We ran HSE06 on Sn3HgZn3S7 [R3m] and found that its calculated smallest direct gap is 1.199 eV. When Pb4SnSe3Te2 [I4mm] (-2% equibiaxial strain in (001)) is calculated with HSE06, the calculated smallest direct gap is 0.646 eV, the energy relative to the unstrained cell is 9.650 meV/atom and the mean in-plane stress, positive in tension is -2.651 GPa. We ran HSE06 on ordered Cs0.5Rb0.5VN2 [F-43m] (-2.4% equibiaxial strain in (001)) and found that its calculated smallest direct gap is 1.252 eV, its energy relative to the unstrained cell is 9.080 meV/atom and its mean in-plane stress, positive in tension is -3.416 GPa. When magnesium oxide [Pm-3m] is calculated with N12-SX, the calculated smallest direct gap is 5.711 eV. Experiment gives MgO (rock-salt, Fm-3m) a band gap of 7.8 eV (approximate). When Hg3Zn3S2Se4 [Cm] is calculated with HSEsol, the calculated smallest direct gap is 0.979 eV. We ran MS1 on Ba2GeSe4 [P21/m] and found that its calculated smallest direct gap is 1.968 eV. When CsBaI3 [Cmcm] is calculated with evGW@r2SCAN, the calculated smallest direct gap is 6.695 eV. When C10H10Ru [Pnma] (+3% shear strain between [100] and [001]) is calculated with optB88-vdW, the calculated smallest direct gap is 3.450 eV. When ordered In0.2Ga0.8Sb [Imm2] (in the unit cell of InAl4Sb5) is calculated with GW (G₀W₀@r2SCAN), the calculated smallest direct gap is 0.600 eV. We ran r2SCANh on ZnGaAsS [R3m] and found that its calculated smallest direct gap is 1.940 eV. When PbHg4S5 [P3m1] is calculated with HSE06, the calculated smallest direct gap is 0.534 eV. We ran GW (G₀W₀@HSE06) on LaCuOSe [P4/nmm] and found that its calculated smallest direct gap is 2.744 eV. As measured, LaCuOSe (P4/nmm) has a band gap of 2.8 eV (ZrCuSiAs type).